HSE06 hybrid DFT run on WCu (Pmma), on the lattice of WIr finished: mean density of states in a window of roughly ±0.2 eV centred on EF = 0.483 states/eV per atom, Fermi-surface average of vF = 5.450 10⁵ m/s
MACE-MPA-0 (machine-learned potential) run on NbCr4Al3 (P4/mmm) finished: arithmetic mean of the Voigt and Reuss shear moduli = 76.27 GPa, E_Hill = 191.3 GPa, elastic stiffness constant C11 = 229.7 GPa, elastic stiffness constant C12 = 102.1 GPa, elastic stiffness constant C13 = 81.92 GPa, elastic stiffness constant C33 = 187.3 GPa
rMS-RPBEl run on RhIn2 (Fm-3m) finished: mean density of states in a window of roughly ±0.2 eV centred on EF = 0.512 states/eV per atom, Fermi-surface average of vF = 8.542 10⁵ m/s
GGA-PBEsol run on ErAlB2O6 (R-3) finished: bulk elastic modulus = 176 GPa
r2SCAN+rVV10 run on Zr4NiPd3Sb4 (Fmm2) finished: E_f = -0.5 eV per atom
r2SCAN meta-GGA run on CuAl2-type FeSn2, +4.5% shear strain between [100] and [001] finished: magnetic moment per atom = 0.6 μB per atom
r2SCAN meta-GGA run on Au4SnGeSb2 (Cmmm) finished: mean density of states in a window of roughly ±0.4 eV centred on EF = 0.413 states/eV per atom
OFR2 run on Hg4Se3Te (R3m), +2% biaxial strain in the (0001) plane finished: theoretical bandgap = 0.0 eV